Calculations on Cu3ZnScTe4 (#215) with r²SCAN+rVV10 yield a formation energy of -0.44 eV per atom.
Calculations on La4Ni4Ga4H (#121) (no spin) with r2SCAN meta-GGA yield a formation energy of -0.56 eV per atom.
Calculations on HfSiAs (P4/nmm) with r2SCAN meta-GGA yield a formation energy of -0.75 eV per atom.
With DFT (PBEsol), we obtain for BaCoGa6 (#123) a formation energy of -0.35 eV per atom.
Calculations on Nb2WO8 (Pmn21) with r2SCAN meta-GGA yield a formation energy of -2.67 eV per atom.
Calculations on CoReN2 (#187) with r2SCAN meta-GGA yield a formation energy of -0.04 eV per atom.
With r2SCAN meta-GGA, we obtain for In6WO12 (#148) a formation energy of -1.94 eV per atom.
With HSE06 hybrid DFT, we obtain for Cu8HgCd15In7BS32 (#1) a formation energy of -0.65 eV per atom.
Calculations on Ca5YGe3 (#62) with r2SCAN meta-GGA yield a formation energy of -0.69 eV per atom.
Calculations on La2Th2CN3 (Pmmm) with r2SCAN meta-GGA yield a formation energy of -1.30 eV per atom.
With r2SCAN meta-GGA, we obtain for Y2Ir7 (#194) a formation energy of -0.55 eV per atom.
Calculations on Ga9Sb7Se9 (R3) with r²SCAN+D4 yield a formation energy of -0.45 eV per atom.